Formula & System & Functional & Remark & Result \\
\hline
unterminated 4H-SiC(11-20) surface & surface Si atom (bonded to H and 3 C; level with the adsorbate-free surface's top heavy atom) beside reacted SiH4 (split into SiH3 (on C) and H (on Si)), coverage 0.93 × 10¹⁴ cm⁻² & r2SCAN+rVV10 & other products may be lower & internuclear distance of the silicon-hydrogen bond 1.48 angstrom; smallest bond length d(Si–C) 1.82 angstrom; maximum Si–C bond length 1.92 angstrom \\
distorted cubic TaN(100) without adsorbates & Si atom (bonded to 2 H and 2 I, and to N of the surface) of intact adsorbed SiH2I2, coverage 0.65 × 10¹⁴ cm⁻² & r2SCAN+rVV10 & the thin slab distorts; the surface is metastable, as it has a lower form; at best metastable, as a reacted form is lower & internuclear distance of the silicon-hydrogen bond 1.47 angstrom; smallest bond length d(Si–I) 2.76 angstrom; maximum Si–I bond length 2.80 angstrom; r(Si_ads–N_surf) 1.74 angstrom; height above the topmost non-hydrogen atom of the adsorbate-free surface 2.1 angstrom \\